Computed values

GaRuSr2 (R3m) by HSE => calculated VBM–CBM gap 0.00 eV
(100)-oriented perovskite CrInO3 surface, 5.4 Å film by HISS (remark: not the ground state) => calculated VBM–CBM gap 2.78 eV
Sn3Au3Sr (Pmmn) by GGA-PBEsol => calculated VBM–CBM gap 0.00 eV
(010)-oriented FeMnSc2CGe2 surface (Cm), 5.5 Å film by HSE => calculated VBM–CBM gap 0.00 eV